Calculated properties

binary-encounter-Bethe (BEB) theory on Hartree-Fock orbitals with an ωB97M-V threshold run on gaseous GaH(OH2), name: aquahydridogallium (remark: this method missed its lab check) finished: peak total electron-impact ionization cross section = 6.57 Å²
r2SCAN+rVV10 run on clean C54-TiSi₂(001), O atom (bonded to C and Si, and to Ti of the surface; one of 2 alike) of intact adsorbed Si(OEt)4, coverage 0.64 per nm² (remark: the thin slab distorts; the surface is metastable, as it has a lower form) finished: bond length O-C = 1.45 Å, bond length O-Si = 1.90 Å, bond length O-Ti (to the surface) = 2.01 Å, height above the adsorbate-free surface's top heavy atom = 2.1 Å
r2SCAN meta-GGA run on a-InGaZnO₄ at a low density of 4.75 g/cm³, O atom (neighbours Zn at 1.90 Å (which has 2 O), Zn at 1.99 Å (4 O), In at 2.21 Å (6 O); 2.29 Å from the defect) at an O vacancy holding one H (charge 0; as H on metal; the missing O was bonded to 1 In and 3 Zn; nearest metals Zn at 1.8 Å, Zn at 1.9 Å, In at 2.1 Å, Zn at 2.3 Å and Zn at 3.4 Å) (remark: not checked against measurements; a learned potential made the glass; this form is never the stable one in HSE06) finished: isotropic ¹⁷O hyperfine coupling = -50.4 MHz, principal ¹⁷O hyperfine value (smallest in size) = -37.2 MHz, principal ¹⁷O hyperfine value (middle in size) = -37.8 MHz, principal ¹⁷O hyperfine value (largest in size) = -76.1 MHz
HSE06 hybrid DFT run on HfO₂ (hafnium oxide) [Pca2₁, no. 29], La-for-Hf substitution paired with an Y-for-Hf substitution, charge -1, spin 1/2, about C1 symmetry, nucleus: La with 8 O at 2.29 to 3.08 Å, part of the defect, 2.29 Å from the atom with the most spin (remark: this charge is never the stable one; the electron may be partly the host's own; the isotropic part lacks core polarization) finished: principal ¹³⁹La hyperfine value (smallest in size) = 92.1 MHz, principal ¹³⁹La hyperfine value (middle in size) = 92.6 MHz, principal ¹³⁹La hyperfine value (largest in size) = 259 MHz
LAK on r2SCAN geometries run on Pmc21 MgZnO₂ doped with 2.6×10^21 cm^-3 In on Mg sites (12.5% substitution), ordered alloy, periodic array of neutral dopants, at the undoped r2SCAN lattice, no spin-orbit coupling (remark: not checked against measurements) finished: Fermi level above the conduction band edge (undoped host with as many electrons in jellium) = 1.561 eV
B2GP-PLYP-D3(BJ)//ωB97X-D3(BJ) run on gaseous Mn(SiH3)(CO)5, name: pentacarbonyl(silyl)manganese (remark: not checked against measurements) finished: adiabatic electron affinity = 1.02 eV, anion vertical detachment energy = 2.72 eV
LAK on r2SCAN geometries run on amorphous oxide of In and Ga in the atomic ratio 1:2, O atom (bonded to 4 Ga at 1.86 to 2.21 Å), defect-free, quenched sample 8 (remark: such values missed their lab check; a learned potential made the glass) finished: quadrupole coupling C_Q of ¹⁷O = 2.61 MHz
RPBE//rev-vdW-DF2 run on reaction HCOOH* → HCO* + OH* on Ru(10-15) precovered with 1.2 dmbd per nm², 1.69 nm² cell, dmbd: 2,3-dimethylbutadiene (remark: any barrier to entering the layer is left out) finished: energy of the transition state relative to the gas-phase reactant = -0.08 eV
r2SCAN ΔSCF on r2SCAN+rVV10 geometries run on OH-terminated α-cristobalite SiO₂(101) bearing 4.9 single Si–OH groups per square nanometer, O atom (in C3H9O4Si; bonded to O and C) of the adsorbed product of the step O-SiHMe(OEt)* + O3 → O-SiH(OEt)(OOOMe)* (earlier: SiHMe(OEt)2 binds at O-H and loses OEt as EtOH), coverage 0.61 per nm² (remark: its lab check passed, but had no case like this; the product may have lower forms) finished: initial-state part of the O 1s shift (relative to the substrate's own line) = 1.84 eV
B3LYP-D4/C-PCM run on the third transition state in the aqueous cleavage of the Si-N bond of SiF3-N(CH3)SiH3 (a cluster model of SiCN) by H3PO4, 3 further explicit waters, etchant at 1 mol/L, associative path; at this point: Si-O forms finished: Si-N distance (bond to the leaving group) = 1.918 Å, magnitude of the imaginary frequency = 77 cm-1, Si-O distance (forming bond) = 2.874 Å, angle between the forming bond and the bond to the leaving group = 70 degrees
HSE06 on r2SCAN geometries run on β-Si₃N₄(101̄0) (bare, then 2 N exchanged for 3 O, 0.8/nm²), recoil ejection of Si from the surface, kick along the outward normal to the Si atom, which has 3 Si-N and 1 Si-O bonds to the surface and lies 2.20 Å below the highest atom, 1.32 nm² cell at 0 K (remark: not checked against measurements) finished: frozen-atom removal energy (to take neutral Si far away with every atom frozen) = 17.43 eV
HSE06 hybrid DFT run on CuAu-I ordered InGaAs₂ [P4̄m2, no. 115], Ta-for-Ga substitution, net spin 0 μB at charge +2 and 1 μB at charge +1 (remark: such energies were too low in their lab check) finished: vertical emission energy if radiative (electron capture at charge +2) = 0.37 eV, vertical photoionization energy (electron release from charge +1) = 0.63 eV, vertical photoionization energy (hole release from charge +2) = 0.25 eV
DD-r2SCAN + one-dimensional multiphonon theory with HSE06 coupling run on diamond cubic Si [Fd-3m], Sb on Si's site next to interstitial Si, net spin 0 μB at charge +1 and 1 μB at charge 0, in a metastable form at charge +1 (remark: it has rearranged away from the named sites; other routes probably dominate; such values missed their lab check badly, and real capture can be far faster) finished: direct multiphonon capture cross-section at 300 K (hole capture at charge 0) = 4.5e-18 cm²
HSE06 on r2SCAN+rVV10 geometries run on monolayer boron phosphide on a polar monolayer of α-In2Se3-type Ga2Se3, 2×2 on √3×√3 cells, rotated by 30°, the polar layer strained to fit, the polar layer's dipole towards boron phosphide, which lies on its fourfold side (remark: not checked against measurements) finished: calculated band gap = 0.86 eV
HSE06 (partly with r2SCAN force constants) + T-matrix and Boltzmann transport run on monoclinic gallium oxide, W-for-Ga substitution, octahedral Ga site, charge +2, 1 unpaired electron, no free-carrier scattering, 1e20 defects/cm³, axes b < c < a (remark: the same calculation in r2SCAN missed its lab check on dopants that give free carriers; the defect's scattering is probably a little low; leaves out scattering by the defect's spin or reorientation) finished: lattice thermal conductivity at 300 K (along a) = 10.0 W/(m K), lattice thermal conductivity at 300 K (along b) = 15.5 W/(m K), lattice thermal conductivity at 300 K (perpendicular to a and b) = 13.2 W/(m K)
RPBE at r2SCAN's lattice run on wurtzite aluminum nitride, O-for-N substitution, charge -1, Cs symmetry finished: bond length O-Al (the shortest at the defect) = 1.758 Å